We ran DFT-HSE06 on the hexagonal CuTiGe (11-20) surface (space group P63mc) (8.1 Å thin film) and found that its work function is 4.50 eV.
When a neutral Te vacancy (next to 3 Zr) in a sheet of Zr2VTe6 (27-atom cell) is calculated with DFT-r2SCAN (remark: doubtful), the work function is 5.19 eV.
When Sn2GeTeSe3 (space group Cm) is calculated with HISS+SOC (remark: doubtful: it relaxed to a cell whose proportions differ from the given one's by over 8%), the calculated band gap is 0.25 eV.
We ran DFT-PBEsol on a neutral oxygen vacancy (VO) (next to 2 Na and 2 Zn) in monoclinic KNaZn3O4 (space group Cm) (27-atom supercell, referenced to the pure elements) and found that its defect formation energy is 4.03 eV.
When Hf3Zr3VBi2 (space group P31m) is calculated with r2SCAN+SOC, the density of states within about 0.4 eV of the Fermi level is 0.758 states/eV per atom.
We ran DFT-r2SCAN on the (010) surface of Ag2GeSTe2 (space group Cmc21) (7.3 Å film) and found that its surface energy is 0.14 J/m2.
We ran DFT-HSE06 on orthorhombic Mg2LaPt (space group Cmcm) and found that its calculated band gap is 0.00 eV.
We ran DFT-r2SCAN on the orthorhombic YIrSi (010) surface (space group Pnma) (4.2 Å thin film) and found that its mean distance to the nearest neighbour is 2.476 Å, its distance between the film's outermost nuclei is 2.490 Å and its shortest distance between two atoms is 2.310 Å.
When neutral antisite yttrium on the bismuth sublattice (YBi) (site 2 of 4) in tetragonal Y4Rh3Bi8 (space group P-4m2) (simulation box of 30 atoms) is calculated with DFT-r2SCAN (remark: doubtful), the density of states within about 0.4 eV of the Fermi level is 0.653 states/eV per atom.
We ran r2SCAN+D4+SOC on the orthorhombic ordered Cs0.2Rb0.8Br (001) surface (space group Immm) (12.2 Å thin film) (remark: doubtful: it includes the strain energy of another functional's geometry) and found that its surface energy is 0.25 J/m2.
We ran DFT-PBEsol on neutral antisite titanium on the cobalt sublattice (TiCo) (next to 6 Co, 2 Ru, 2 Ti and 2 W) in tetragonal TiWRu3Co3 (space group P4mm) (simulation box of 32 atoms) and found that its density of states within about 0.4 eV of the Fermi level is 1.070 states/eV per atom.
We ran MS-PBEl on RbNa2SbO4 (space group I-42m) and found that its mean electron mass is 0.48 m_e.
We ran DFT-PBEsol on orthorhombic GaAlBAs3 (space group Imm2) and found that its longitudinal speed of sound in a polycrystal is 5.738 km/s, its transverse speed of sound in a polycrystal is 3.324 km/s and its elastic Debye temperature is 408.4 K.
When the hexagonal LaNi2Ga (10-10) surface (space group P63/mmc) (7.2 Å thin film) is calculated with r2SCAN+rVV10, the calculated band gap is 0.00 eV.
We ran DD-r2SCANH on triclinic Ca3Zr3Te3S2O16 (space group P1) (middle impurity pair) and found that its calculated widest gap near the Fermi level is 4.042 eV and its calculated gap between filled and empty levels is 4.042 eV.
When the (10-10) surface of In2Sn7 (space group P-31m) (9.9 Å film) is calculated with DFT-PBEsol (remark: doubtful: the cells may differ in a second way, such as a distortion that only some of them made, so their differences needn't come from the stated change), the density of states within about 0.2 eV of the Fermi level is 0.463 states/eV per atom.
We ran vdW-DF3-opt2 on orthorhombic Hf2ZrRhAu2Al3 (space group Amm2) and found that its density of states within about 0.4 eV of the Fermi level is 0.569 states/eV per atom.
When the tetragonal ordered CdSe0.5Te0.5 (100) surface (space group P4/nmm) (4.2 Å thin film) is calculated with PET-MAD-S 1.6 (machine-learned potential), the surface energy is 0.29 J/m2.
When a sheet of ZrSnS4 (space group Pmc21) (2 layers) is calculated with HISS, the calculated smallest direct gap is 2.254 eV.
We ran DFT (LDA) on antimony-site titanium (TiSb) in a sheet of SbBO3 (1 out of 6) (remark: doubtful) and found that its ionization energy is 3.76 eV.
We ran DFT-PBEsol on the orthorhombic SrGa2Al (110) surface (space group Pnma) (9.1 Å thin film) and found that its calculated band gap is 0.00 eV.
When titanium-site vanadium in rhombohedral Hf2NbTi2C5 (space group R-3m) (1 out of 8) is calculated with r2SCAN+SOC (remark: doubtful: it includes the strain energy of another functional's geometry), the substitution energy is 1.28 eV.
We ran PBEsol+D3 on monoclinic BiSbSSeTe (space group C2/m) and found that its calculated band gap is 0.00 eV.
We ran DFT-r2SCAN on lead-site indium (InPb) in cubic Pb2TiNbO6 (space group Fm-3m) (1 out of 8) (remark: doubtful) and found that its density of states within about 0.4 eV of the Fermi level is 0.207 states/eV per atom.